DFT results

Calculations on free carriers (electrons) in AsP3 (No. 8) with HSE06+SOC yield a max. power factor/τ (T = 300 K) of 19 ×10¹⁰ W/(m K² s), a max. power factor/τ (T = 600 K) of 60 ×10¹⁰ W/(m K² s) and a max. power factor/τ (T = 900 K) of 110 ×10¹⁰ W/(m K² s).